{"compound": "4H-SiC", "space_group": "P63mc", "system": "Ga on Si's site next to interstitial H, 4H polytype, charge 0, C1 symmetry", "method": "RPBE at r2SCAN's lattice", "length of the defect's H-C bond [Å]": 1.109}